Computed values

We ran HSE06-D3//r2SCAN+rVV10 on CoCp2 adsorbed on β-Si3N4(0001) with 6.0 NH2 and 6.0 NH per nm² (non-dissociative adsorption, θ = 0.67 nm⁻²) (remark: not checked against measurements) and found that its energy of adsorption, negative when adsorption is favorable is -0.56 eV. When the reaction O-H* + Hf(OiPr)4 → O-Hf(OiPr)3* + iPrOH (Hf(OiPr)4 = tetraisopropoxohafnium) at a full inhibitor layer of (dimethylamino)trimethylsilane (bound by SiMe3(NMe2) + H* → SiC3H9* + C2H7N; 2.8 per nm²), less one molecule per cell, on a-SiO₂ with a surface OH coverage of 4.1 per nm² (surface cell area 1.45 nm², p = 10 Pa) is calculated with transition-state theory on HSE06-D3(BJ)//r2SCAN+rVV10 (remark: not checked against measurements; from a constrained structure, not a true saddle; one patch of a glass that a learned potential made; the slab has a lower form; with estimated vibrations), the log k_b (base 10, backward reaction, s⁻¹) at 250 °C is 5.8 and the log10 of the reactive sticking probability at 250 °C is -2.7.